1. Ba3Zn (Cmcm, No. 63): r2SCAN+rVV10 electron count per formula unit in the interstitial region 0.08
2. SnP4O12 (C2/c, No. 15): DFT-r2SCAN average atomic basin volume of tin from Bader analysis 9.3 Å^3, average atomic basin volume of phosphorus from Bader analysis 2.9 Å^3, average atomic basin volume of oxygen from Bader analysis 16.2 Å^3
3. Ni2Pd3Pt3 (Immm, No. 71): DFT-r2SCAN atomic volume 14.1 Å³/atom
4. C11H12Cl2N2OS2 (P-1): r2SCAN+rVV10 E(VB) − E(VB−1) 0.05 eV